Calculated properties

| formula | case | theory | remark | result |
|---|---|---|---|---|
| *NH₃ → *NH₂ + *H on Rh(111) predosed with fluorine to 11.9 atoms nm⁻² | 1.01 nm² cell | harmonic transition-state theory on r²SCAN+rVV10//rev-vdW-DF2 | the same calculation in rev-vdW-DF2 missed its lab check on clean surfaces' barriers; the slab's lower magnetic state isn't used | log10(k1/s⁻¹), forward step, T = 200 °C -12.6; log10(k1/s⁻¹), forward step, T = 300 °C -8.1; log10(k1/s⁻¹), forward step, T = 400 °C -5.0 |
| N₂O(ads) → N₂(ads) + O(ads) on Ru(0001) at a PhEt precoverage of 1.3 nm⁻² | 1.59 nm² cell, PhEt: ethylbenzene | harmonic transition-state theory on RPBE//rev-vdW-DF2 | - | log10(k1/s⁻¹), forward step, T = 200 °C 9.8; log10(k1/s⁻¹), forward step, T = 300 °C 10.4; log10(k1/s⁻¹), forward step, T = 400 °C 10.8; log10 of the backward rate constant in site⁻¹ s⁻¹ at 300 °C and unit coverages -15.4; base-10 logarithm of the reaction probability per incident gas molecule at 300 °C, if not blocked by the layer -3.2 |